Compound	Space group	Method	Result
Rb2MgCdH6	Fm-3m	DFT-r2SCAN	calculated bandgap 0.98 eV
Cs2BeB2O5	Imm2	r2SCAN+rVV10	total magnetic moment per atom 0.00 μ_B/atom
P1 Th8 U1	#139	DFT-r2SCAN	volume 32.0 Å3/atom
Y5CoB	P4/nmm	DFT-r2SCAN	density ρ 4.75 g/cm³; formation energy with respect to competing phases 66 meV atom⁻¹; E_coh per atom 4.63 eV atom⁻¹; electronic DOS g(EF) 1.25 per eV per atom